Task: estimate the DD-r²SCAN + one-dimensional multiphonon theory with HSE06 coupling result for an Al dopant on a C site in 4H-carborundum (at the h site of C, total magnetic moment 1 μ_B for q = 0 and 0 μ_B for q = -1, metastable configuration for q = -1) (remark: the same atoms are lower as another defect; from an extrapolated curve; other routes probably dominate; such values missed their lab check badly, and real capture can be far faster).
Answer: direct MPE hole capture cross section at room temperature (initial charge -1) 3.6e-23 cm²